Computed values

InGaZnO₄ in the amorphous phase, In atom (bonded to 6 O; 2.62 Å from the defect) at interstitial H (charge +1; as a hydroxyl; nearest metals In at 2.4 Å, In at 2.6 Å, Ga at 2.9 Å, In at 3.0 Å and Ga at 3.1 Å)
functional: DFT-r2SCAN
remark: not checked against measurements; a learned potential made the glass; without the cell's charged background, about 0.2 eV higher per unit of positive charge; with the core hole its sign may differ
In 1s BE shift (initial state only) vs. mean In BE of the defect-free film: 0.08 eV
defect-induced initial-state shift in the In 1s binding energy of the same atom: 0.11 eV